* In<sub>2</sub>MgRbCl<sub>5</sub> (space group Immm, #71): r2SCAN+rVV10 V/N 29.1 Å^3/atom
* Mg5Zn4 (space group C2/m): r2SCAN V/N 19.1 Å^3/atom
* ZnCo<sub>2</sub>MnN (space group P4/mmm, #123): r2SCAN V/N 10.9 Å^3/atom
* Au<sub>3</sub>PtBa<sub>8</sub> (space group C222, #21): r2SCAN V/N 48.9 Å^3/atom
* BiAg<sub>2</sub>Cs<sub>4</sub>Sb (space group Amm2, #38): r2SCAN+rVV10 V/N 41.7 Å^3/atom
* Ga<sub>2</sub>Pd<sub>8</sub>Ni (space group C2/m, #12): r2SCAN V/N 14.5 Å^3/atom
* Nb<sub>5</sub>Si<sub>3</sub>N (space group P6<sub>3</sub>/mcm, #193): r2SCAN V/N 14.5 Å^3/atom
* LiInSnF6 (space group No. 163): r2SCAN V/N 14.3 Å^3/atom
* Au<sub>3</sub>Rb<sub>3</sub>As<sub>2</sub> (space group R-3m, #166): r2SCAN+rVV10 V/N 29.2 Å^3/atom
* Pt<sub>3</sub>Mo (space group I4/mmm, #139): r2SCAN V/N 15.2 Å^3/atom
* TbSm<sub>2</sub>Cs<sub>3</sub>Te<sub>6</sub> (space group C2/m, #12): r2SCAN+rVV10 V/N 39.7 Å^3/atom
* La4CO2S (space group P2/m): r2SCAN V/N 20.1 Å^3/atom